Within r2SCAN+rVV10, a shorted metal/Al0.67Sc0.33N/metal structure ((0001)-oriented wurtzite film, Hf(0001) electrodes) (8 cation layers thick, ordered alloy with zigzag minority-cation chains, hcp Hf strained to match the film, single domain) (remark: the same calculation in HSE06 missed its lab check; an interface reacted; a band edge is near the Fermi level in r2SCAN+rVV10, so carriers may spill into the film) is found to have an electron barrier height for polarization directed away from the interface of 0.11 eV, a φBn at the interface where P points from the film into the electrode of 0.86 eV, a hole Schottky barrier height with polarization pointing away from the interface of 3.08 eV and a hole Schottky barrier height with polarization pointing toward the interface of 2.34 eV. Within RPBE//r2SCAN+rVV10, the reaction SH* → S* + H* (decomposition of an adsorbed fragment; the group's H moves to a surface Si atom that is two bonds from its site, and its S atom bonds to a surface Si atom that is two bonds from its site) at the two atoms of one dimer (Si-SH and Si-H) on otherwise clean Si(001)-2×1 (2.36 nm² cell) (remark: not checked against measurements; its electronic state is in doubt) is found to have a ΔE_rxn of -0.11 eV. An unsupported 1.79-nm-thick nanosheet with (100) faces, made of Cu [Fm-3m, No. 225] (10 monolayers) was studied in r²SCAN (remark: this method missed its lab check on elements' work functions), where its work function Φ equals 4.53 eV. the Langmuir–Hinshelwood step RhCl(CO)2* + SiCl3* → Rh(CO)2* + SiCl4* on the Si termination of RhSi(011) (structure type MnP, lattice constants b < a < c) was studied in r2SCAN+rVV10//rev-vdW-DF2 (remark: the same calculation in rev-vdW-DF2 missed its lab check; the path may rise further; only an estimate, as no saddle converged; the top lies below the separated reactants or products), where its activation barrier from reactants adsorbed at infinite separation equals 0.60 eV. Within ωB97M-V//ωB97X-D3(BJ), the gas-phase dissociation SbMe2(SMe)⁻ → SbMe2⁻ + SMe (remark: not checked against measurements) is found to have a ΔE_diss(0 K) of 1.71 eV. Within r²SCAN, an In atom (bonded to 5 O; to 6 O without the defect; 2.36 Å from the defect) at an O vacancy holding two H (charge 0; as two H on metals; the missing O was bonded to 3 In and 1 Ga; nearest metals Ga at 1.9 Å, In at 2.3 Å, In at 2.3 Å, In at 2.4 Å and In at 3.5 Å) in amorphous In-Ga-Zn oxide (In:Ga:Zn = 5:1:3) (remark: such values missed their lab check, which had only other elements; a learned potential made the glass) is found to have a C_Q(¹¹⁵In) of 157 MHz and a quadrupolar asymmetry parameter ηQ of 0.27. A C atom (in C8H11O2Si; bonded to 3 H and O; one of 2 alike) of the adsorbed product of the step N-H* + SiPh(OMe)3 → N-SiPh(OMe)2* + MeOH on β-Si3N4(0001) with 6.0 NH2 and 6.0 NH per nm² (coverage 0.67 per nm²) was studied in HSE06 ΔSCF on r2SCAN+rVV10 geometries (remark: its lab check passed, but had no case like this; the product may have lower forms), where its C 1s core-level binding energy (CLBE, from the surface's pre-adsorption vacuum level, aligned to one measured peak) equals 290.71 eV. Within r2SCAN + dilute-defect thermodynamics with r2SCAN vibrations, interstitial Zr in ZrSi2 [Cmcm, No. 63] (lowest-energy non-dumbbell interstitial found, in an open site) (remark: not checked against measurements) is found to have a log10 of the equilibrium defect site fraction (per lattice site) at 400 °C, on-stoichiometry of -42.5, a log10 of the equilibrium defect concentration per lattice site at 400 °C with 0.2 at.% excess Si of -48.2 and a log10 of the equilibrium defect concentration per lattice site at 400 °C with 0.2 at.% excess Zr of -31.0. Within ωB97M-V//ωB97X-D3(BJ), e + GeF(OH) → F + Ge(OH)+ + 2e (dissociative ionization, gas phase) (remark: not checked against measurements) is found to have a thermochemical reaction threshold ΔE(0 K) of 12.45 eV. OH-terminated a-SiO2 (rearranged) after substitution of Cl for 1.4 OH per nm² (1.45 nm² surface cell) was studied in r2SCAN+rVV10 (remark: one patch of a glass that a learned potential made), where its change in vacuum level on surface modification, aligned to the potential in the slab interior equals 0.28 eV. The reaction 1/2 Cl2(g) → Cl(surface) on initially bare InP(110), after adsorbing 16.3 Cl per nm² (1.47 nm² cell) was studied in r2SCAN+rVV10 (remark: this method missed its lab check on metals; a rebuilt layer, which a real surface needn't reach), where its integral reaction energy at this coverage, averaged from zero coverage equals -1.61 eV and its mean ΔE_rxn from 12.2 nm⁻² up to this coverage equals -1.16 eV. The reaction O-H* + O-SiH2(NEt2)* → (O)2SiH2* + HNEt2 (later ligand exchange; following O-H* + SiH2(NEt2)2 → O-SiH2(NEt2)* + HNEt2; the grafted Si is bonded to one O of the surface) on hydroxylated α-Al2O3(0001), with 15.3 bridging OH per nm² (1.37 nm² cell) was studied in ωB97M-V//r2SCAN+rVV10 (remark: r2SCAN+rVV10 missed its lab check on barriers; a higher saddle may lie on the way), where its barrier height equals 0.92 eV and its reverse barrier from the adsorbed products equals 0.37 eV. Within LAK, Sn4P3 [R-3m, No. 166] (r²SCAN geometry) is found to have a G/A (ballistic) across (0001) of 0.248 ×10¹⁵ S/m², a G/A (ballistic) across (10-10) of 0.375 ×10¹⁵ S/m², a G/A (ballistic) across (11-20) of 0.387 ×10¹⁵ S/m² and a G/A (ballistic) across (10-11) of 0.374 ×10¹⁵ S/m². An O atom (neighbours Ga at 1.84 Å (which has 4 O), Zn at 1.94 Å (4 O), In at 2.12 Å (5 O)) in amorphous InGaZnO4 of low density (4.75 g/cm³) (defect-free, quenched sample 8) was studied in LAK ΔSCF on r2SCAN geometries (remark: not checked against measurements; a learned potential made the glass), where its O 1s binding energy relative to the average for oxygen in the defect-free film equals -0.19 eV. Within rev-vdW-DF2, loss of one H atom from adsorbed CHCHCHC to the surface, forming CCHCHC* and H*, on Al-terminated CuAl2(001) (θ phase) (remark: not checked against measurements) is found to have a reaction energy with each species adsorbed separately of 0.59 eV. gaseous MoF(OH)⁺ (quartet, cation of: fluoro(hydroxo)molybdenum) was studied in ωB97X-D3(BJ), where its distance between Mo and F equals 1.801 Å, its distance between Mo and O equals 1.777 Å and its fluorine–molybdenum–oxygen angle equals 145 deg.